Computed values

formula & space group & system & functional & result \\
\hline
Ti & P63/mmc & titanium vacancy migration, host-atom diffusion & r2SCAN & activation energy of diffusion with equilibrium vacancies 2.84 eV \\
tetragonal (P42/nmc) Hf0.5Zr0.5O2 doped with 3.12 at.% Si (cation basis) & - & zero external stress, random alloy modelled by one Zr16Hf15SiO64 SQS & r²SCAN+rVV10 & mean Born effective charge of Si 3.78 e; mean Born effective charge of Hf 5.30 e; mean Born effective charge of Zr 5.40 e; mean Born effective charge of O -2.65 e \\